DFT results

## ordered Ba0.5Sr0.5Bi (#51)
r2SCAN, for the best-conducting or the mean polarisation results
remark: above a zero of ε1 at 3.05 eV that is too damped to count
lowest plasmon energy (best-conducting or mean polarization): 5.51 eV

## Ti3Ag7Ga2 (#123)
r2SCAN+rVV10 results
atomic volume: 16 A^3/atom

## 1T-TaS2
r2SCAN results
charge-current spin polarization Pj (majority spin positive): 0.0 %
minimum directional plasma frequency: 2.09 eV
plasma frequency maximized over polarization directions: 5.70 eV
ρλ: 13.4 10⁻¹⁶ Ω m²
minimum ρλ over the transport axes: 9.7 10⁻¹⁶ Ω m²
(ρλ)_max (worst axis): 57.2 10⁻¹⁶ Ω m²

## Cs2NaGaP2 (#72)
r2SCAN results
remark: without LO-TO splitting
highest Γ-point phonon frequency: 286 cm-1

## orthorhombic Li3CrF6
derived from harmonic phonons (r2SCAN+U, with PBEsol+U's Born charges) results
r2SCAN+U lattice heat capacity per unit volume at 298 K in the harmonic approximation: 3.35 MJ/(m³·K)

## Li2GeS3 (#36)
r2SCAN results
static dielectric constant ε0: 7

## KCdSb3O6 (R3)
G0W0 from r2SCAN results
minimum direct G0W0 band gap (r2SCAN starting point): 3.03 eV
energy of the minimum direct gap above Eg in r²SCAN-based G₀W₀: 0.00 eV

## ordered CdTe0.5Se0.5 (#115)
r2SCAN+rVV10 results
net magnetic moment μ: 0.0 μB/atom

## NaAcS2 (#166)
r2SCAN results
E_form: -2.1 eV/atom

## Pb2GaTaO6 (#146)
r2SCAN results
atomic volume: 13 A^3/atom

## Tl4Br3Cl (P4/mmm)
r2SCAN results
ε∞: 5.55

## WB2O6 (#8)
r2SCAN+rVV10 results
E_form: -2.4 eV/atom

## CaAgSb (#62)
r2SCAN+rVV10 results
crystal density: 6.08 g/cm³
signed distance to the hull of all other phases (positive above): 8 meV per atom
cohesive energy per atom: 3.52 eV/atom

## HgAs2 (#194)
HSE06+D3 results
crystal density: 7.69 g/cm³
signed distance to the hull of all other phases (positive above): 81 meV per atom

## Na2H(OH) (#59)
HSE06 results
calculated E_gap: 5.4 eV

## scheelite-type LuVO4 (#88)
DD-r2SCANH with spin-orbit coupling results
Eg^dir − Eg (DD-r2SCANH): 0.00 eV